Calculated properties

Formula, Space group, Case, Theory, Remark, Result
Au2Cu8Ge, C2/m, -, DFT (r2SCAN), -, cell length a 12.95 Å; cell length b 5.244 Å; lattice parameter c 4.520 Å; crystallographic density D_x 10.80 g/cm^3; average nearest-neighbor distance 2.546 Å; interaxial angle β in the conventional cell 102.3 °
Ti2W2AlC3, P-6m2, "N incorporated on the C sublattice (N_C) (next to 6 Ti), 16.7% N", DFT (r2SCAN), -, cell length a 3.042 Å; lattice parameter c 23.62 Å; mean distance between the dopant and its 6 nearest neighbours 2.112 Å; atomic volume change ΔΩ/Ω_0 -0.707 %
(110) Sc4TiIr5 surface, P4/mmm, 4.4 Å film, r2SCAN+SOC, doubtful, density of states within about 0.2 eV of the Fermi energy 0.571 states/eV per atom
RhPt3, P4/mmm, "Pd incorporated on the Pt sublattice (Pd_Pt) (site 1 of 2), under +2.4% of biaxial strain in the (001) plane, 1 in 24", rev-vdW-DF2, doubtful: it includes the strain energy of another functional's geometry, substitutional energy 0.06 eV